Computed values

A (011)-oriented surface of AlAsHf₂Nb₃Si₂ in No. 62 was studied in DFT (r2SCAN) (remark: on (011), C next to Hf, H to Hf and Nb), where its final-state energy for CH₄ dissociation onto adjacent sites (r2SCAN) equals -0.47 eV.
The (0001) surface of TiNi6Pt4ZnAl8 in P-6m2 was studied in DFT (r2SCAN) (remark: on the Ni side of (0001), next to Al and Ni), where its final-state energy for CH₄ dissociation onto adjacent sites (r2SCAN) equals 0.67 eV.
Within DFT (r2SCAN), a (01-12)-oriented surface of CuSe₃₂Zn₃₂ in No. 160 (remark: on the first side of (01−12), C next to Cu, H to Cu and Zn) is found to have a final-state energy for CH₄ dissociation onto adjacent sites (r2SCAN) of 0.25 eV.
Within DFT (r2SCAN), a (110)-oriented surface of In₂NiY in No. 107 (remark: on (110), C next to Ni, H to In, Ni and Y) is found to have a final-state energy for CH₄ dissociation onto adjacent sites (r2SCAN) of 0.39 eV.
A (001)-oriented surface of Ga₄Ni₁₃OsZn₆ in No. 1 was studied in DFT (r2SCAN) (remark: on the Ni3OsZnGa3 side of (001), C next to Os, H to Ni and Os), where its final-state energy for CH₄ dissociation onto adjacent sites (r2SCAN) equals 0.01 eV.
A (01-12)-oriented surface of AlS₈Ta₄ in No. 160 was studied in DFT (r2SCAN) (remark: on the S side of (01−12), C next to Ta, H to S), where its final-state energy for CH₄ dissociation onto adjacent sites (r2SCAN) equals 1.25 eV.